ScTa2S6 (C2/m); r2SCAN+rVV10; interband imaginary permittivity ε″ at 0.5 eV: 5.3; interband imaginary permittivity ε″ at 0.75 eV: 1.0; interband imaginary permittivity ε″ at 1 eV: 1.9; interband imaginary permittivity ε″ at 1.25 eV: 1.7; interband imaginary permittivity ε″ at 1.5 eV: 2.3; interband imaginary permittivity ε″ at 2 eV: 7.1
Sr3Au3Zn8 (Immm); DFT-r2SCAN; interband imaginary permittivity ε″ at 0.5 eV: 116; interband imaginary permittivity ε″ at 0.75 eV: 48; interband imaginary permittivity ε″ at 1 eV: 30; interband imaginary permittivity ε″ at 1.25 eV: 25; interband imaginary permittivity ε″ at 1.5 eV: 22; interband imaginary permittivity ε″ at 2 eV: 14
Sc2Mg3 (R-3m); DFT-r2SCAN; interband imaginary permittivity ε″ at 0.5 eV: 65; interband imaginary permittivity ε″ at 0.75 eV: 61; interband imaginary permittivity ε″ at 1 eV: 56; interband imaginary permittivity ε″ at 1.25 eV: 50; interband imaginary permittivity ε″ at 1.5 eV: 35; interband imaginary permittivity ε″ at 2 eV: 16
Zr2PdGa (P4/mmm); DFT-r2SCAN; interband imaginary permittivity ε″ at 3 eV: 10; interband imaginary permittivity ε″ at 5 eV: 8.5
BaLaAu2Sn2 (P-3m1); DFT-r2SCAN; interband imaginary permittivity ε″ at 0.5 eV: 23; interband imaginary permittivity ε″ at 0.75 eV: 24; interband imaginary permittivity ε″ at 1 eV: 22; interband imaginary permittivity ε″ at 1.25 eV: 31; interband imaginary permittivity ε″ at 1.5 eV: 25; interband imaginary permittivity ε″ at 2 eV: 10
HfPtIn (P-62c); DFT-r2SCAN; interband imaginary permittivity ε″ at 0.5 eV: 25; interband imaginary permittivity ε″ at 0.75 eV: 13; interband imaginary permittivity ε″ at 1 eV: 22; interband imaginary permittivity ε″ at 1.25 eV: 26; interband imaginary permittivity ε″ at 1.5 eV: 28; interband imaginary permittivity ε″ at 2 eV: 26
Zr3AgC (Cmcm); DFT-r2SCAN; interband imaginary permittivity ε″ at 0.5 eV: 49; interband imaginary permittivity ε″ at 0.75 eV: 36; interband imaginary permittivity ε″ at 1 eV: 33; interband imaginary permittivity ε″ at 1.25 eV: 29; interband imaginary permittivity ε″ at 1.5 eV: 26; interband imaginary permittivity ε″ at 2 eV: 16
Ba2Pd2Au15 (R-3m); DFT-r2SCAN; interband imaginary permittivity ε″ at 0.5 eV: 75; interband imaginary permittivity ε″ at 0.75 eV: 37; interband imaginary permittivity ε″ at 1 eV: 21; interband imaginary permittivity ε″ at 1.25 eV: 20; interband imaginary permittivity ε″ at 1.5 eV: 18; interband imaginary permittivity ε″ at 2 eV: 15
Pt2SnBi2 (P21/m); r2SCAN+rVV10; interband imaginary permittivity ε″ at 0.5 eV: 77; interband imaginary permittivity ε″ at 0.75 eV: 58; interband imaginary permittivity ε″ at 1 eV: 44; interband imaginary permittivity ε″ at 1.25 eV: 33; interband imaginary permittivity ε″ at 1.5 eV: 28; interband imaginary permittivity ε″ at 2 eV: 23
Hf3Mn2Al (P4/mmm); DFT-r2SCAN; interband imaginary permittivity ε″ at 0.5 eV: 27; interband imaginary permittivity ε″ at 0.75 eV: 24; interband imaginary permittivity ε″ at 1 eV: 15; interband imaginary permittivity ε″ at 1.25 eV: 15; interband imaginary permittivity ε″ at 1.5 eV: 17; interband imaginary permittivity ε″ at 2 eV: 25
Mg8In5Sn (I-4); DFT-r2SCAN; interband imaginary permittivity ε″ at 3 eV: 6.6; interband imaginary permittivity ε″ at 5 eV: 1.5
Ta2Rh5Pt (Pbam); DFT-r2SCAN; interband imaginary permittivity ε″ at 3 eV: 40; interband imaginary permittivity ε″ at 5 eV: 10
Mg3Ir5B2 (P4/mbm); DFT-r2SCAN; interband imaginary permittivity ε″ at 3 eV: 11; interband imaginary permittivity ε″ at 5 eV: 7.7
CuAgIn2 (Amm2); DFT-r2SCAN; interband imaginary permittivity ε″ at 0.5 eV: 89; interband imaginary permittivity ε″ at 0.75 eV: 86; interband imaginary permittivity ε″ at 1 eV: 41; interband imaginary permittivity ε″ at 1.25 eV: 24; interband imaginary permittivity ε″ at 1.5 eV: 19; interband imaginary permittivity ε″ at 2 eV: 19
Sr3Rh4Sb4 (Immm); DFT-r2SCAN; interband imaginary permittivity ε″ at 0.5 eV: 67; interband imaginary permittivity ε″ at 0.75 eV: 32; interband imaginary permittivity ε″ at 1 eV: 22; interband imaginary permittivity ε″ at 1.25 eV: 20; interband imaginary permittivity ε″ at 1.5 eV: 17; interband imaginary permittivity ε″ at 2 eV: 11
IrZn (P-6m2); DFT-r2SCAN; interband imaginary permittivity ε″ at 0.5 eV: 13; interband imaginary permittivity ε″ at 0.75 eV: 19; interband imaginary permittivity ε″ at 1 eV: 22; interband imaginary permittivity ε″ at 1.25 eV: 18; interband imaginary permittivity ε″ at 1.5 eV: 17; interband imaginary permittivity ε″ at 2 eV: 15
Mg2Pd3In2 (R-3m); DFT-r2SCAN; interband imaginary permittivity ε″ at 3 eV: 5.7; interband imaginary permittivity ε″ at 5 eV: 4.8
Mg2Rh5GeP2 (P4/mbm); DFT-r2SCAN; interband imaginary permittivity ε″ at 0.5 eV: 49; interband imaginary permittivity ε″ at 0.75 eV: 41; interband imaginary permittivity ε″ at 1 eV: 34; interband imaginary permittivity ε″ at 1.25 eV: 21; interband imaginary permittivity ε″ at 1.5 eV: 20; interband imaginary permittivity ε″ at 2 eV: 14
HfNbAs2Te2 (Imm2); DFT-r2SCAN; interband imaginary permittivity ε″ at 3 eV: 18; interband imaginary permittivity ε″ at 5 eV: 13
Sc3Ga3Al2 (Cmcm); DFT-r2SCAN; interband imaginary permittivity ε″ at 0.5 eV: 78; interband imaginary permittivity ε″ at 0.75 eV: 49; interband imaginary permittivity ε″ at 1 eV: 34; interband imaginary permittivity ε″ at 1.25 eV: 28; interband imaginary permittivity ε″ at 1.5 eV: 22; interband imaginary permittivity ε″ at 2 eV: 19
TaNb6Zn (Amm2); DFT-r2SCAN; interband imaginary permittivity ε″ at 0.5 eV: 100; interband imaginary permittivity ε″ at 0.75 eV: 75; interband imaginary permittivity ε″ at 1 eV: 54; interband imaginary permittivity ε″ at 1.25 eV: 43; interband imaginary permittivity ε″ at 1.5 eV: 36; interband imaginary permittivity ε″ at 2 eV: 28
La5NiZn2 (Pbam); DFT-r2SCAN; interband imaginary permittivity ε″ at 3 eV: 10; interband imaginary permittivity ε″ at 5 eV: 4.9
InV2Cl6 (P-31m); r2SCAN+U+rVV10; interband imaginary permittivity ε″ at 3 eV: 0.22; interband imaginary permittivity ε″ at 5 eV: 1.1
ScZr12Al3 (P4/mmm); DFT-r2SCAN; interband imaginary permittivity ε″ at 3 eV: 16; interband imaginary permittivity ε″ at 5 eV: 6.8